At the PET-MAD-S 1.6+D3(BJ) (machine-learned potential) level, CdMg3S3Te in P3m1, no. 156 ((0001) biaxial strain, ε = -1%) shows an atomic volume of 25 A^3/atom. At the LDA level, In2AlNSb2 in I-4m2 shows an E_f of 0.1 eV per atom. According to GFN1-xTB (tight binding), Ge2SiC in P3m1 (at 1.5 GPa) has a DOS within ~0.2 eV of E_F of 0.449 states/eV per atom and a mean Fermi speed of 5.319 10⁵ m/s. According to PBE+D4, In2GaAs3 in I-4m2 (-1.2% biaxial strain in the (001) plane) has a strain energy per atom of 1.970 meV atom⁻¹ and a mean in-plane normal stress in the tension-positive convention of -1.006 GPa. According to LDA, a two-dimensional crystal of molybdic oxide has a theoretical minimum direct band gap of 2.527 eV. At the GGA-PBEsol level, InGaNAs in P3m1 (+3% uniaxial strain along [0001]) shows an average transverse strain of -0.631 %. According to vdW-DF-C09, ordered GaP0.5Sb0.5 in P3m1, no. 156 (at the lattice parameters of In2PSb) has a DOS within ~0.2 eV of E_F of 0.095 states/eV per atom. According to GGA-PBE, CdHgZnSe3 in P3m1, no. 156 (remark: without LO-TO splitting) has a highest optical phonon frequency at Γ of 204 cm⁻¹. According to PET-OMAD-S (machine-learned potential), ordered Cd0.2Zn0.8S in I-4m2, no. 119 has an E_f of -0.8 eV per atom. According to SevenNet-0+D3(BJ) (machine-learned potential), ordered WS1.5Se0.5 in P-3m1, no. 164 ((0001) biaxial strain, ε = +2.4%) has a strain energy per atom of 16.90 meV atom⁻¹ and a mean in-plane normal stress in the tension-positive convention of 5.987 GPa. According to LDA, a sheet of ZrSnSe4 has a work function Φ of 6.0 eV. At the GGA-PBE level, In2TeP in Imma, no. 74 shows an atomic volume of 28 A^3/atom. At the GGA-PBE level, Ti2Sn3O10 in Cmmm (+1.5% shear strain between [001] and [010]) shows a theoretical VBM–CBM gap of 1.7 eV. At the GGA-PBE level, Sn3S2Se in C2/c, no. 15 shows a configurational energy (Immm ordering taken as zero) of -0.509 meV atom⁻¹. According to r²SCAN, Au2HgSn in P-6m2 has a DOS within ~0.4 eV of E_F of 0.333 states/eV per atom. According to PBE+rVV10L, ordered Sn0.1Si0.4Ge0.5 in Cm, no. 8 (remark: doubtful: it includes the strain energy of another functional's geometry) has an E_f of 0.1 eV per atom.